Relaxed structures from a DFT study of these cases:
- tetrakis(ethylmethylamido)hafnium adsorbed on Si(100)-(2×1), with one OH and one H on each dimer, and every OH on the same side of the row
- the reaction O-H* + Hf(NEtMe)4 → O-Hf(NEtMe)3* + HNEtMe (Hf(NEtMe)4 = tetrakis(ethylmethylamido)hafnium) on Si(100)-(2×1), with one OH and one H on each dimer, and every OH on the same side of the row
- the reaction Si-H* + Hf(NEtMe)4 → Si-Hf(NEtMe)3* + HNEtMe (Hf(NEtMe)4 = tetrakis(ethylmethylamido)hafnium) on Si(100)-(2×1), with one OH and one H on each dimer, and every OH on the same side of the row

They can include metastable forms and reference structures, such as a clean host or a free molecule. Learned potentials proposed many of the starting structures, and made any amorphous part.

A slab (C12H56HfN4O4Si56), relaxed in r2SCAN+rVV10 with the first 32 atoms held:
133
Lattice="10.8715 0 0 0 10.8715 0 0 0 32.5" pbc="T T F"
H 0.806 0.806 6.006
H 6.239 0.804 6
H 1.912 1.912 6.006
H 7.35 1.914 6
H 3.524 3.524 6.006
H 8.957 3.522 6
H 4.63 4.63 6.006
H 10.068 4.632 6
H 0.804 6.239 6
H 6.242 6.242 6.006
H 7.348 7.348 6.006
H 1.914 7.35 6
H 3.522 8.957 6
H 8.959 8.959 6.006
H 4.632 10.068 6
H 10.066 10.066 6.006
Si 0 0 6.928
Si 5.436 0 6.928
Si 2.718 2.718 6.928
Si 8.154 2.718 6.928
Si 0 5.436 6.928
Si 5.436 5.436 6.928
Si 2.718 8.154 6.928
Si 8.154 8.154 6.928
Si 4.077 1.359 8.287
Si 9.513 1.359 8.287
Si 1.359 4.077 8.287
Si 6.795 4.077 8.287
Si 4.077 6.795 8.287
Si 9.513 6.795 8.287
Si 1.359 9.513 8.287
Si 6.795 9.513 8.287
Si 8.132 0.023 9.64
Si 5.458 2.702 9.648
Si 10.849 2.744 9.641
Si 8.175 5.414 9.645
Si 2.697 5.455 9.645
Si 0.027 8.131 9.648
Si 5.412 8.174 9.639
Si 2.735 10.848 9.643
Si 1.355 1.364 10.918
Si 4.076 4.082 10.935
Si 6.785 6.791 10.92
Si 9.514 9.518 10.919
Si 6.805 1.365 11.076
Si 9.523 4.086 11.08
Si 1.363 6.784 11.086
Si 4.066 9.497 11.072
Si 10.868 0.011 12.241
Si 2.721 2.708 12.244
Si 8.167 8.134 12.222
Si 5.433 5.442 12.265
Si 5.435 10.86 12.439
Si 8.176 2.725 12.475
Si 0.019 5.423 12.498
Si 2.725 8.128 12.491
Si 9.607 1.32 13.748
Si 4.017 1.396 13.698
Si 6.747 4.149 13.719
Si 9.443 6.856 13.73
Si 6.856 9.43 13.67
Si 1.283 9.572 13.699
Si 1.443 3.98 13.756
Si 4.147 6.713 13.791
Si 2.234 0.461 14.912
Si 4.981 3.161 14.908
Si 10.316 8.711 14.887
Si 8.605 10.397 14.891
Si 0.538 2.193 15.027
Si 3.264 4.857 14.985
Si 7.653 5.941 14.953
Si 5.957 7.674 14.964
H 5.391 2.748 16.283
H 10.594 8.444 16.32
H 2.635 10.865 16.273
H 8.031 5.565 16.351
O 8.055 10.726 16.435
O 5.541 8.168 16.497
O 0.104 2.547 16.568
O 2.911 5.12 16.597
H 10.81 6.216 16.657
H 6.076 8.888 16.847
H 2.328 5.896 16.895
H 8.602 0.456 16.951
H 1.769 8.347 17.064
H 0.799 2.816 17.256
H 5.064 4.731 17.543
C 0.091 6.16 17.744
H 2.74 1.316 17.808
H 3.69 2.797 17.801
H 10.778 5.113 18.021
C 1.687 8.001 18.106
N 1.426 6.57 18.164
H 10.18 6.767 18.219
C 2.979 2.212 18.394
H 6.123 5.837 18.407
H 3.826 7.878 18.41
C 5.467 4.962 18.528
H 0.827 8.542 18.533
N 1.776 2.99 18.695
H 9.872 3.033 18.831
H 6.095 4.113 18.832
C 2.957 8.373 18.849
H 3.121 9.451 18.795
H 0.692 1.22 18.97
Hf 2.41 4.985 19.079
H 3.503 1.876 19.303
C 0.866 2.17 19.501
N 4.398 5.248 19.472
C 10.4 2.838 19.767
H 2.891 8.086 19.902
H 10.532 3.784 20.296
H 9.773 2.19 20.381
H 5.479 6.766 20.432
H 1.342 1.894 20.456
H 0.321 6.828 20.584
C 4.921 5.851 20.693
N 1.647 5.278 20.925
H 6.741 4.677 20.962
H 4.079 6.165 21.313
C 0.683 6.238 21.431
H 2.734 3.56 21.464
C 5.831 4.934 21.507
H 5.314 4.006 21.76
H 10.682 5.705 21.845
C 2.074 4.309 21.919
H 2.092 7.736 22.118
H 1.218 3.771 22.354
H 6.13 5.425 22.436
C 1.232 7.181 22.498
H 2.64 4.763 22.742
H 0.467 7.901 22.797
H 1.544 6.643 23.395

A slab (C12H56HfN4O4Si56), relaxed in r2SCAN+rVV10 with the first 32 atoms held:
133
Lattice="10.8715 0 0 0 10.8715 0 0 0 32.5" pbc="T T F"
H 0.806 0.806 6.006
H 6.239 0.804 6
H 1.912 1.912 6.006
H 7.35 1.914 6
H 3.524 3.524 6.006
H 8.957 3.522 6
H 4.63 4.63 6.006
H 10.068 4.632 6
H 0.804 6.239 6
H 6.242 6.242 6.006
H 7.348 7.348 6.006
H 1.914 7.35 6
H 3.522 8.957 6
H 8.959 8.959 6.006
H 4.632 10.068 6
H 10.066 10.066 6.006
Si 0 0 6.928
Si 5.436 0 6.928
Si 2.718 2.718 6.928
Si 8.154 2.718 6.928
Si 0 5.436 6.928
Si 5.436 5.436 6.928
Si 2.718 8.154 6.928
Si 8.154 8.154 6.928
Si 4.077 1.359 8.287
Si 9.513 1.359 8.287
Si 1.359 4.077 8.287
Si 6.795 4.077 8.287
Si 4.077 6.795 8.287
Si 9.513 6.795 8.287
Si 1.359 9.513 8.287
Si 6.795 9.513 8.287
Si 8.135 0.02 9.64
Si 5.454 2.706 9.648
Si 10.851 2.741 9.642
Si 8.176 5.412 9.645
Si 2.693 5.459 9.643
Si 0.028 8.13 9.648
Si 5.412 8.175 9.639
Si 2.734 10.85 9.645
Si 1.354 1.362 10.926
Si 4.069 4.088 10.933
Si 6.786 6.792 10.917
Si 9.519 9.516 10.92
Si 6.805 1.365 11.067
Si 9.526 4.082 11.079
Si 1.361 6.786 11.09
Si 4.066 9.498 11.073
Si 2.715 2.715 12.248
Si 8.174 8.13 12.221
Si 0 0.002 12.253
Si 5.422 5.454 12.258
Si 5.439 10.864 12.433
Si 8.179 2.714 12.467
Si 0.018 5.419 12.501
Si 2.725 8.132 12.494
Si 4.018 1.399 13.691
Si 6.742 4.144 13.686
Si 9.447 6.851 13.734
Si 6.864 9.437 13.66
Si 1.288 9.566 13.72
Si 9.6 1.307 13.755
Si 1.447 3.991 13.768
Si 4.14 6.721 13.795
Si 2.238 0.476 14.911
Si 4.973 3.182 14.875
Si 7.622 5.943 14.912
Si 5.965 7.683 14.944
Si 10.333 8.684 14.916
Si 8.616 10.371 14.904
Si 0.54 2.189 15.011
Si 3.249 4.89 15.025
H 5.416 2.761 16.246
H 2.631 0.095 16.298
H 7.892 5.587 16.337
H 0.52 5.779 16.296
H 10.629 8.375 16.342
O 8.045 10.68 16.449
H 2.208 7.571 16.484
O 5.685 8.154 16.52
O 0.136 2.455 16.589
H 9.951 4.789 16.559
O 2.893 5.18 16.576
H 6.251 8.88 16.809
H 8.642 0.317 17.008
C 10.659 5.472 17.047
H 0.493 3.231 17.085
H 3.384 8.76 17.051
H 10.098 6.367 17.34
C 2.47 8.217 17.324
H 1.66 8.947 17.432
H 3.083 2.094 17.467
H 4.456 4.088 17.475
N 0.46 4.823 18.168
H 5.639 5.879 18.332
C 3.245 2.022 18.545
H 5.392 2.247 18.506
N 4.466 4.142 18.493
H 6.578 4.382 18.532
N 2.68 7.433 18.53
H 9.853 3.407 18.645
Hf 2.437 5.415 18.551
H 3.297 0.962 18.797
C 5.671 4.913 18.84
H 8.634 5.542 18.825
C 4.516 2.738 18.949
H 2.371 2.446 19.049
C 10.37 4.258 19.117
H 4.08 8.788 19.285
H 1.887 10.006 19.355
C 9.303 5.225 19.627
C 3.171 8.262 19.621
H 5.711 5.084 19.916
H 4.649 2.721 20.031
H 0.06 3.847 19.962
H 9.741 6.122 20.066
C 2.167 9.295 20.133
H 8.694 4.735 20.391
H 0.952 6.409 20.414
H 3.474 7.612 20.447
H 1.254 8.808 20.483
N 2.587 5.084 20.592
H 2.593 9.862 20.964
H 4.367 4.209 21.227
C 1.504 5.857 21.185
H 2.617 2.433 21.45
C 3.382 4.456 21.625
H 0.765 5.239 21.715
H 1.887 6.607 21.894
C 2.757 3.195 22.22
H 3.562 5.178 22.438
H 1.782 3.405 22.663
H 3.394 2.777 23.004

A slab (C12H56HfN4O4Si56), relaxed in r2SCAN+rVV10 with the first 32 atoms held:
133
Lattice="10.8715 0 0 0 10.8715 0 0 0 32.5" pbc="T T F"
H 0.806 0.806 6.006
H 6.239 0.804 6
H 1.912 1.912 6.006
H 7.35 1.914 6
H 3.524 3.524 6.006
H 8.957 3.522 6
H 4.63 4.63 6.006
H 10.068 4.632 6
H 0.804 6.239 6
H 6.242 6.242 6.006
H 7.348 7.348 6.006
H 1.914 7.35 6
H 3.522 8.957 6
H 8.959 8.959 6.006
H 4.632 10.068 6
H 10.066 10.066 6.006
Si 0 0 6.928
Si 5.436 0 6.928
Si 2.718 2.718 6.928
Si 8.154 2.718 6.928
Si 0 5.436 6.928
Si 5.436 5.436 6.928
Si 2.718 8.154 6.928
Si 8.154 8.154 6.928
Si 4.077 1.359 8.287
Si 9.513 1.359 8.287
Si 1.359 4.077 8.287
Si 6.795 4.077 8.287
Si 4.077 6.795 8.287
Si 9.513 6.795 8.287
Si 1.359 9.513 8.287
Si 6.795 9.513 8.287
Si 8.131 0.024 9.646
Si 5.459 2.691 9.643
Si 10.848 2.741 9.642
Si 8.176 5.419 9.645
Si 2.695 5.459 9.643
Si 0.014 8.134 9.646
Si 5.415 8.175 9.645
Si 2.746 10.85 9.64
Si 1.367 1.362 10.912
Si 4.079 4.073 10.916
Si 6.801 6.804 10.93
Si 9.505 9.515 10.933
Si 6.794 1.357 11.085
Si 9.509 4.077 11.078
Si 1.351 6.792 11.075
Si 4.084 9.516 11.079
Si 2.723 2.716 12.238
Si 5.46 5.41 12.229
Si 0.026 10.864 12.229
Si 8.146 8.165 12.272
Si 8.16 2.713 12.479
Si 10.869 5.428 12.478
Si 2.718 8.151 12.458
Si 5.446 10.864 12.492
Si 9.605 1.281 13.698
Si 4.006 1.425 13.718
Si 1.423 3.995 13.728
Si 6.735 4.137 13.747
Si 4.151 6.71 13.671
Si 9.443 6.858 13.729
Si 1.302 9.572 13.723
Si 6.864 9.454 13.789
Si 2.22 0.497 14.933
Si 4.918 3.221 14.934
Si 3.222 4.948 14.921
Si 7.64 5.955 14.944
Si 5.898 7.636 14.944
Si 10.38 8.644 14.933
Si 0.496 2.21 14.97
Si 8.704 10.39 14.965
H 2.633 0.113 16.317
H 5.242 2.858 16.348
H 10.759 8.266 16.332
H 8.006 5.627 16.356
O 8.468 0.142 16.463
O 0.144 2.747 16.495
O 2.867 5.512 16.456
O 5.377 8.021 16.484
H 8.123 3.29 16.791
H 4.649 7.472 16.798
H 10.304 2.35 17.033
H 2.238 4.98 16.955
H 8.152 10.51 17.288
H 7.198 2.001 17.536
H 0.031 0.037 17.61
C 7.798 2.884 17.76
H 7.555 8.185 17.839
H 5.92 10.162 17.8
H 9.915 4.341 18.117
H 7.147 3.638 18.226
H 1.081 9.681 18.294
H 1.551 0.522 18.373
H 9.158 8.513 18.529
C 0.702 10.699 18.455
N 8.931 2.552 18.614
C 8.085 8.637 18.688
N 7.772 10.057 18.814
C 6.334 10.361 18.799
H 6.216 0.57 18.971
C 9.652 3.756 19.01
H 0.743 2.869 19.193
Hf 8.998 0.708 19.546
H 8.987 4.403 19.608
H 7.814 8.063 19.584
H 5.501 8.54 19.637
N 0.003 10.854 19.719
C 0.042 3.449 19.797
C 5.506 9.613 19.835
H 4.471 9.959 19.803
H 0.534 4.374 20.103
H 1.899 8.862 20.252
H 10.693 2.876 20.703
H 1.746 0.448 20.785
H 5.894 9.778 20.843
C 0.857 10.672 20.877
C 1.308 9.23 21.092
H 0.442 8.575 21.21
H 8.101 3.08 21.375
N 8.422 1.035 21.453
H 8.451 9.82 21.699
H 0.312 0.144 21.761
H 1.926 9.151 21.989
C 8.066 2.276 22.117
C 8.285 10.729 22.291
H 7.023 2.221 22.47
H 7.277 10.655 22.726
H 10.013 2.681 22.983
H 9.008 10.708 23.116
C 8.968 2.641 23.295
H 8.691 3.618 23.695
H 8.884 1.917 24.106

A slab (C12H56HfN4O4Si56), relaxed in r2SCAN+rVV10 with the first 32 atoms held:
133
Lattice="10.8715 0 0 0 10.8715 0 0 0 32.5" pbc="T T F"
H 0.806 0.806 6.006
H 6.239 0.804 6
H 1.912 1.912 6.006
H 7.35 1.914 6
H 3.524 3.524 6.006
H 8.957 3.522 6
H 4.63 4.63 6.006
H 10.068 4.632 6
H 0.804 6.239 6
H 6.242 6.242 6.006
H 7.348 7.348 6.006
H 1.914 7.35 6
H 3.522 8.957 6
H 8.959 8.959 6.006
H 4.632 10.068 6
H 10.066 10.066 6.006
Si 0 0 6.928
Si 5.436 0 6.928
Si 2.718 2.718 6.928
Si 8.154 2.718 6.928
Si 0 5.436 6.928
Si 5.436 5.436 6.928
Si 2.718 8.154 6.928
Si 8.154 8.154 6.928
Si 4.077 1.359 8.287
Si 9.513 1.359 8.287
Si 1.359 4.077 8.287
Si 6.795 4.077 8.287
Si 4.077 6.795 8.287
Si 9.513 6.795 8.287
Si 1.359 9.513 8.287
Si 6.795 9.513 8.287
Si 8.131 0.023 9.637
Si 5.454 2.707 9.646
Si 10.852 2.744 9.644
Si 8.175 5.41 9.65
Si 2.691 5.456 9.642
Si 0.03 8.127 9.643
Si 5.416 8.176 9.64
Si 2.735 10.85 9.648
Si 1.36 1.37 10.93
Si 4.063 4.081 10.931
Si 6.784 6.789 10.924
Si 9.52 9.516 10.906
Si 6.806 1.372 11.066
Si 9.526 4.081 11.088
Si 1.355 6.778 11.087
Si 4.073 9.501 11.075
Si 10.861 0.01 12.235
Si 8.191 8.125 12.213
Si 2.725 2.713 12.268
Si 5.407 5.448 12.256
Si 5.444 0.006 12.436
Si 8.173 2.717 12.477
Si 0.022 5.411 12.514
Si 2.724 8.123 12.476
Si 6.886 9.445 13.633
Si 4.038 1.41 13.723
Si 6.722 4.148 13.688
Si 9.453 6.854 13.747
Si 1.292 9.571 13.672
Si 9.596 1.298 13.759
Si 1.451 3.981 13.789
Si 4.111 6.701 13.795
Si 2.245 0.45 14.896
Si 4.98 3.197 14.932
Si 7.596 5.96 14.9
Si 5.938 7.708 14.883
Si 10.379 8.684 14.912
Si 8.632 10.354 14.915
Si 0.538 2.161 15.017
Si 3.229 4.883 15.087
H 5.471 2.797 16.286
H 7.825 5.588 16.324
H 10.788 8.391 16.321
H 2.61 10.861 16.271
H 0.307 5.274 16.403
O 5.576 8.257 16.426
O 8.034 10.65 16.451
O 0.108 2.435 16.58
O 2.834 5.194 16.631
H 9.896 6.436 16.701
H 6.145 8.985 16.708
H 8.575 0.353 17.002
C 10.421 5.582 17.132
H 0.799 2.797 17.217
H 9.707 4.754 17.231
H 3.769 7.135 17.388
H 3.747 3.053 17.564
H 2.897 1.511 17.694
H 5.668 5.737 17.689
H 2.016 8.658 17.958
H 3.653 9.325 18.142
C 3.115 2.452 18.218
H 8.936 7.76 18.163
N 0.155 5.911 18.412
N 3.501 7.219 18.368
Hf 2.057 5.282 18.533
C 2.948 8.577 18.518
N 1.897 3.168 18.573
C 5.461 5.774 18.761
H 5.412 7.916 18.931
H 0.955 1.359 19.039
H 10.053 3.141 19.025
H 4.872 4.892 19.031
H 3.712 2.184 19.106
C 4.757 7.062 19.134
C 9.451 7.714 19.125
H 10.237 8.472 19.12
H 6.414 5.697 19.287
H 9.22 5.59 19.409
C 10.038 6.329 19.389
C 1.129 2.344 19.504
H 2.749 8.782 19.569
C 10.669 2.946 19.905
H 8.726 7.972 19.901
H 4.503 7.071 20.195
H 1.73 2.142 20.407
H 10.81 3.885 20.442
H 10.491 6.312 20.383
H 10.128 2.257 20.557
N 2.458 5.383 20.563
H 1.624 7.312 20.625
H 3.512 3.609 20.747
C 2.113 6.589 21.286
C 3.231 4.462 21.372
H 4.179 4.938 21.689
H 2.993 7.09 21.727
H 1.41 6.401 22.11
H 1.553 3.504 22.354
C 2.516 3.944 22.619
H 3.122 3.178 23.109
H 2.34 4.737 23.346

A slab (C12H56HfN4O4Si56), relaxed in r2SCAN+rVV10 with the first 32 atoms held:
133
Lattice="10.8715 0 0 0 10.8715 0 0 0 32.5" pbc="T T F"
H 0.806 0.806 6.006
H 6.239 0.804 6
H 1.912 1.912 6.006
H 7.35 1.914 6
H 3.524 3.524 6.006
H 8.957 3.522 6
H 4.63 4.63 6.006
H 10.068 4.632 6
H 0.804 6.239 6
H 6.242 6.242 6.006
H 7.348 7.348 6.006
H 1.914 7.35 6
H 3.522 8.957 6
H 8.959 8.959 6.006
H 4.632 10.068 6
H 10.066 10.066 6.006
Si 0 0 6.928
Si 5.436 0 6.928
Si 2.718 2.718 6.928
Si 8.154 2.718 6.928
Si 0 5.436 6.928
Si 5.436 5.436 6.928
Si 2.718 8.154 6.928
Si 8.154 8.154 6.928
Si 4.077 1.359 8.287
Si 9.513 1.359 8.287
Si 1.359 4.077 8.287
Si 6.795 4.077 8.287
Si 4.077 6.795 8.287
Si 9.513 6.795 8.287
Si 1.359 9.513 8.287
Si 6.795 9.513 8.287
Si 8.133 0.018 9.645
Si 5.459 2.689 9.64
Si 10.848 2.743 9.641
Si 8.173 5.423 9.646
Si 2.693 5.461 9.641
Si 0.016 8.133 9.646
Si 5.415 8.177 9.646
Si 2.746 10.848 9.641
Si 1.362 1.358 10.908
Si 4.075 4.072 10.907
Si 6.795 6.805 10.934
Si 9.501 9.505 10.935
Si 6.792 1.348 11.08
Si 9.514 4.087 11.074
Si 1.359 6.8 11.078
Si 4.084 9.514 11.084
Si 2.725 2.709 12.228
Si 5.439 5.417 12.225
Si 0.023 10.857 12.224
Si 8.144 8.157 12.283
Si 8.157 2.716 12.455
Si 0.004 5.442 12.478
Si 2.726 8.151 12.475
Si 5.448 10.857 12.498
Si 9.596 1.288 13.677
Si 4.012 1.429 13.716
Si 1.443 4.009 13.708
Si 6.73 4.133 13.708
Si 4.157 6.709 13.703
Si 9.451 6.862 13.749
Si 1.302 9.582 13.729
Si 6.855 9.435 13.802
Si 2.214 0.523 14.928
Si 0.492 2.223 14.916
Si 4.938 3.22 14.926
Si 7.656 5.908 14.938
Si 10.369 8.679 14.938
Si 3.219 4.938 14.952
Si 5.917 7.596 14.99
Si 8.672 10.411 14.953
H 2.578 0.195 16.34
H 5.331 2.819 16.312
H 8.01 5.486 16.331
H 10.754 8.335 16.337
O 8.275 0.063 16.487
O 10.815 2.603 16.451
O 2.661 5.277 16.471
O 5.281 7.837 16.482
H 2.365 8.421 16.716
H 8.798 0.814 16.791
H 0.47 3.258 16.921
H 3.008 6.02 17.002
H 8.078 7.935 17.096
H 5.76 7.933 17.36
H 0.936 6.594 17.724
C 2.615 8.618 17.769
H 3.569 9.151 17.755
H 5.195 5.315 17.877
H 9.371 7.349 18.138
C 8.467 7.961 18.118
H 1.844 9.292 18.169
H 4.387 3.814 18.322
H 8.748 8.992 18.331
H 6.604 10.01 18.324
N 2.7 7.39 18.549
H 6.112 4.058 18.688
C 5.13 4.547 18.666
C 1.381 6.79 18.71
H 7.318 6.345 18.948
H 2.026 4.752 19.026
N 6.13 8.052 19.043
C 7.45 7.419 19.112
H 0.713 7.521 19.198
C 6.191 9.505 19.205
H 5.187 9.911 19.372
C 1.404 5.505 19.515
H 0.392 5.106 19.615
Hf 4.379 7.11 19.706
N 4.756 5.145 19.937
H 7.87 7.529 20.126
H 6.804 9.789 20.073
H 1.798 5.667 20.524
H 6.057 2.727 20.574
H 3.684 3.505 20.681
H 1.848 8.29 20.926
C 4.495 4.187 20.991
C 5.709 3.356 21.395
N 3.81 7.82 21.528
H 6.536 4 21.701
H 6.564 8.166 21.789
C 2.474 8.31 21.818
H 4.123 4.737 21.861
H 6.133 6.463 22.003
H 5.458 2.698 22.229
H 2.502 9.347 22.186
C 6.075 7.456 22.459
H 1.981 7.705 22.594
C 4.637 7.863 22.721
H 4.62 8.878 23.149
H 6.644 7.427 23.389
H 4.203 7.206 23.493

A slab (C12H56HfN4O4Si56), relaxed in r2SCAN+rVV10 with the first 32 atoms held:
133
Lattice="10.8715 0 0 0 10.8715 0 0 0 32.5" pbc="T T F"
H 0.806 0.806 6.006
H 6.239 0.804 6
H 1.912 1.912 6.006
H 7.35 1.914 6
H 3.524 3.524 6.006
H 8.957 3.522 6
H 4.63 4.63 6.006
H 10.068 4.632 6
H 0.804 6.239 6
H 6.242 6.242 6.006
H 7.348 7.348 6.006
H 1.914 7.35 6
H 3.522 8.957 6
H 8.959 8.959 6.006
H 4.632 10.068 6
H 10.066 10.066 6.006
Si 0 0 6.928
Si 5.436 0 6.928
Si 2.718 2.718 6.928
Si 8.154 2.718 6.928
Si 0 5.436 6.928
Si 5.436 5.436 6.928
Si 2.718 8.154 6.928
Si 8.154 8.154 6.928
Si 4.077 1.359 8.287
Si 9.513 1.359 8.287
Si 1.359 4.077 8.287
Si 6.795 4.077 8.287
Si 4.077 6.795 8.287
Si 9.513 6.795 8.287
Si 1.359 9.513 8.287
Si 6.795 9.513 8.287
Si 8.132 0.026 9.645
Si 5.465 2.699 9.645
Si 10.845 2.74 9.642
Si 8.17 5.41 9.645
Si 2.697 5.459 9.642
Si 0.022 8.14 9.645
Si 5.415 8.174 9.643
Si 2.737 10.847 9.642
Si 1.345 1.349 10.917
Si 4.086 4.085 10.919
Si 6.788 6.788 10.927
Si 9.515 9.524 10.927
Si 6.806 1.368 11.086
Si 9.5 4.065 11.081
Si 1.36 6.797 11.073
Si 4.082 9.514 11.074
Si 2.738 2.692 12.205
Si 8.171 8.138 12.226
Si 10.863 0.01 12.27
Si 5.436 5.433 12.267
Si 8.163 2.71 12.517
Si 10.863 5.429 12.453
Si 2.725 8.153 12.469
Si 5.452 10.87 12.465
Si 4.015 1.418 13.708
Si 1.433 3.986 13.652
Si 4.137 6.739 13.75
Si 9.45 6.85 13.719
Si 6.891 9.441 13.693
Si 1.296 9.571 13.714
Si 9.582 1.281 13.807
Si 6.723 4.144 13.759
Si 2.239 0.477 14.927
Si 0.565 2.217 14.94
Si 4.894 3.228 14.928
Si 3.179 4.917 14.907
Si 7.637 5.969 14.935
Si 5.939 7.688 14.941
Si 10.395 8.626 14.93
Si 8.66 10.313 14.996
H 2.638 0.088 16.307
H 10.786 8.224 16.314
H 5.155 2.878 16.356
H 8.779 2.994 16.38
O 2.558 5.19 16.434
H 7.987 5.656 16.351
H 7.263 2.092 16.485
O 0.248 2.784 16.506
O 5.49 8.136 16.479
O 8.129 10.545 16.53
H 0.777 3.557 16.778
H 6.071 8.784 16.894
H 3.091 5.707 17.046
H 8.498 0.411 17.105
C 7.999 2.663 17.068
H 9.834 4.908 17.332
H 7.488 3.559 17.439
H 0.352 5.962 17.605
H 10.05 9.951 17.987
N 8.572 1.844 18.136
C 10.485 5.317 18.109
H 1.695 9.804 18.07
H 3.182 0.914 18.162
H 6.967 0.512 18.502
H 2.514 2.449 18.71
H 5.829 2.661 18.718
H 9.857 5.967 18.734
N 1.143 0.842 18.754
Hf 10.534 2.258 18.825
C 2.49 1.367 18.887
N 0.247 4.246 18.856
C 10.583 9.72 18.911
C 1.122 10.273 18.889
C 7.518 1.31 19.022
H 10.591 8.633 19.017
H 2.136 5.105 19.213
C 6.498 2.333 19.516
H 10.014 10.136 19.747
C 1.267 4.719 19.779
H 1.645 9.98 19.817
H 8.015 0.848 19.878
H 2.906 1.183 19.891
H 6.982 3.215 19.939
H 0.576 6.735 20.243
H 5.879 1.88 20.294
H 1.633 3.862 20.354
N 10.231 2.066 20.842
H 9.048 3.802 20.784
C 0.816 5.803 20.756
H 0.734 0.578 21.273
H 10.807 5.482 21.314
C 9.343 3.016 21.486
H 1.615 6.017 21.469
C 0.004 1.192 21.804
H 8.42 2.556 21.866
H 9.326 10.543 21.898
H 9.837 3.509 22.339
H 0.57 1.799 22.533
C 9.922 0.283 22.579
H 9.236 0.857 23.204
H 10.483 10.486 23.235

A slab (C9H47HfN3O4Si56), relaxed in r2SCAN+rVV10 with the first 32 atoms held:
120
Lattice="10.8715 0 0 0 10.8715 0 0 0 32.5" pbc="T T F"
H 0.806 0.806 6.006
H 6.239 0.804 6
H 1.912 1.912 6.006
H 7.35 1.914 6
H 3.524 3.524 6.006
H 8.957 3.522 6
H 4.63 4.63 6.006
H 10.068 4.632 6
H 0.804 6.239 6
H 6.242 6.242 6.006
H 7.348 7.348 6.006
H 1.914 7.35 6
H 3.522 8.957 6
H 8.959 8.959 6.006
H 4.632 10.068 6
H 10.066 10.066 6.006
Si 0 0 6.928
Si 5.436 0 6.928
Si 2.718 2.718 6.928
Si 8.154 2.718 6.928
Si 0 5.436 6.928
Si 5.436 5.436 6.928
Si 2.718 8.154 6.928
Si 8.154 8.154 6.928
Si 4.077 1.359 8.287
Si 9.513 1.359 8.287
Si 1.359 4.077 8.287
Si 6.795 4.077 8.287
Si 4.077 6.795 8.287
Si 9.513 6.795 8.287
Si 1.359 9.513 8.287
Si 6.795 9.513 8.287
Si 8.13 0.022 9.641
Si 5.454 2.703 9.647
Si 10.848 2.744 9.641
Si 8.171 5.416 9.646
Si 2.695 5.456 9.644
Si 0.027 8.128 9.643
Si 5.417 8.176 9.643
Si 2.741 10.848 9.643
Si 1.361 1.364 10.913
Si 4.071 4.082 10.933
Si 6.788 6.793 10.931
Si 9.512 9.509 10.913
Si 6.798 1.364 11.076
Si 9.513 4.08 11.079
Si 1.36 6.787 11.083
Si 4.08 9.509 11.077
Si 0.001 0.002 12.22
Si 2.723 2.703 12.247
Si 8.177 8.134 12.239
Si 5.424 5.443 12.262
Si 5.445 -0.001 12.468
Si 8.158 2.72 12.477
Si 0.008 5.421 12.486
Si 2.732 8.138 12.474
Si 9.591 1.288 13.719
Si 4.023 1.42 13.73
Si 1.431 3.985 13.735
Si 6.724 4.148 13.724
Si 9.455 6.85 13.745
Si 6.879 9.436 13.697
Si 1.296 9.579 13.679
Si 4.135 6.722 13.776
Si 2.224 0.475 14.912
Si 4.936 3.224 14.94
Si 7.636 5.942 14.941
Si 10.39 8.671 14.909
Si 8.659 10.362 14.929
Si 0.508 2.183 14.97
Si 3.192 4.919 14.997
Si 5.943 7.676 14.953
H 2.581 0.04 16.299
H 5.34 2.844 16.331
H 7.962 5.551 16.346
H 10.816 8.36 16.305
O 10.862 2.499 16.515
O 2.709 5.254 16.518
O 5.524 8.163 16.49
O 8.148 10.736 16.476
H 6.079 8.865 16.848
H 8.686 0.522 16.931
H 0.66 2.757 17.191
H 10.378 5.179 17.235
H 9.866 6.851 17.417
H 2.778 1.486 17.899
H 3.68 2.991 18.043
C 10.175 5.963 17.979
Hf 2.083 5.07 18.385
H 3.636 7.327 18.363
C 2.933 2.36 18.544
H 9.313 5.62 18.57
H 10.094 8.724 18.688
N 1.689 3.094 18.784
H 9.799 3.189 18.842
N 0.466 6.194 18.818
H 0.977 8.914 18.76
H 0.58 1.334 19.052
H 5.163 6.885 19.103
C 4.084 6.955 19.294
C 0.096 8.618 19.335
H 3.383 2.01 19.483
C 0.754 2.294 19.564
N 3.519 5.663 19.658
C 10.3 2.992 19.791
C 0.252 7.191 19.854
H 3.914 7.723 20.059
H 10.849 9.313 20.17
H 10.442 3.946 20.305
H 9.643 2.365 20.397
H 10.231 6.921 20.441
H 1.217 2.039 20.531
H 1.104 7.151 20.54
H 5.252 4.949 20.596
H 3.795 3.99 20.846
C 4.167 5.017 20.781
C 3.928 5.716 22.116
H 4.332 6.729 22.116
H 2.859 5.775 22.328
H 4.412 5.168 22.928
